First-principles data

Ti$_{4}$La$_{4}$PbO$_{15}$ (P$\bar{3}$c1) | DFT-PBEsol | average volume per atom: 12.1 A^3/atom